At the HSE level, YSc2InAlN5 (Imm2) (remark: doubtful: it includes the strain energy of another functional's geometry) shows a mixing energy relative to Sc₃InAlN₅ and Y₃InAlN₅ in the Imm2 structure of 4.793 meV atom⁻¹.